Calculated properties

We ran r2SCAN+rVV10 on the etch step (*Si)(*SiH)SiBr2 → the surface without it + SiBr2(g) (SiBr2 leaving; once the site has reacted with 1 HBr) on H/Si(110) at a coverage of one H on every top-layer Si atom (simulation cell of 1.25 nm²) (remark: its k-points omit Γ, so the gap may be too wide) and found that its computed gap of the thin slab with its surface states (before the step) is 1.99 eV and its computed gap of the thin slab with its surface states (after the step, with any gaseous product gone) is 1.86 eV. When the reaction Al-O-H* + Zr(NMe2)4 → Al-O-Zr(NMe2)3* + HNMe2 (next cycle's ligand exchange; following O-H* + AlMe3 → O-AlMe2* + CH4 and then O-AlMe2* + H2O → O-AlMe(OH)* + CH4 and then O-AlMe(OH)* + H2O → O-Al(OH)2* + CH4; the grafted Al is bonded to one O and one OH of the surface) on (101)-oriented alpha-cristobalite SiO2 with a silanol number of 4.9 OH/nm2 (all single silanols) (in-plane supercell area of 1.63 nm²) is calculated with r2SCAN+rVV10 (remark: other bonds change too; the starting surface has a lower form), the computed gap of the thin slab with its surface states (at the transition state) is 3.77 eV and the computed gap of the thin slab with its surface states (after the step, with any gaseous product gone) is 3.81 eV.